Simulation summary

Calculations on a (001)-oriented Cu$_2$HfSSe$_2$ surface in C2/m (19.9 Å thick film) with BEEF-vdW yield a conduction band minimum below the vacuum level of 4.08 eV.
Calculations on a (11$\bar{2}$0)-oriented Ga$_4$BAs$_3$Sb$_2$ surface in R3m (8.0 Å thick film) with HISS yield a conduction band minimum below the vacuum level of 3.98 eV.
Calculations on the (100) surface of In4GaP2As3 in C2 (14.0 Å film) with GGA-PBEsol yield a conduction band minimum below the vacuum level of 3.78 eV.
With HSE12s, we obtain for a (11$\bar{2}$0)-oriented LaYGeSe surface in R3m (4.2 Å thick film) a conduction band minimum below the vacuum level of 2.91 eV.
Calculations on the (010) surface of ScInN2 in Pmc21 (6.1 Å film) with HSE yield a conduction band minimum below the vacuum level of 3.54 eV.
With GGA-PBEsol, we obtain for the (010) surface of Mg2ZnO3 in Cmmm (19.1 Å film) a conduction band minimum below the vacuum level of 2.87 eV.
Calculations on a (010)-oriented SnGe$_2$SeTe$_2$ surface in Cm (8.4 Å thick film) with GGA-PBEsol yield a conduction band minimum below the vacuum level of 4.23 eV.
Calculations on a (010)-oriented ordered InP$_{0.5}$As$_{0.5}$ surface in Cm (6.3 Å thick film) with HSE yield a conduction band minimum below the vacuum level of 4.33 eV.
Calculations on neutral antisite tin on the platinum sublattice (site 1 of 2) in a sheet of SnPt$_3$S$_8$ (36-atom supercell) with TASK yield a conduction band minimum below the vacuum level of 4.46 eV.
Calculations on a two-dimensional (2D) nanosheet of vanadium oxytrifluoride with r2SCAN+D3(BJ)-ATM yield a conduction band minimum below the vacuum level of 6.37 eV.
With GAM, we obtain for a two-dimensional (2D) nanosheet of AgNCO in P2$_1$/m (1L) a conduction band minimum below the vacuum level of 4.19 eV.
Calculations on a (001)-oriented MoSn$_2$O$_6$ surface in P4$_2$/mnm (9.7 Å thick film) with GGA-PBEsol yield a conduction band minimum below the vacuum level of 4.28 eV.
Calculations on a (11$\bar{2}$0) surface slab of KNaGe$_2$As$_2$ (approx. thickness 8 Å, In instead of the outermost Na) with GGA-PBEsol yield a conduction band minimum below the vacuum level of 2.82 eV.
Calculations on the (010) surface of In2Ga3As3Sb2 in Cm (6.4 Å film) with r²SCAN yield a conduction band minimum below the vacuum level of 4.51 eV.
With GGA-PBEsol, we obtain for a (11$\bar{2}$0)-oriented TlCrOsO$_6$ surface in P312 (7.6 Å thick film) a conduction band minimum below the vacuum level of 5.56 eV.
With HSE06+D3, we obtain for a two-dimensional (2D) nanosheet of NaH$_2$I in P2$_1$/m (2L) (remark: doubtful: the cell may not be fully relaxed) a conduction band minimum below the vacuum level of 1.14 eV.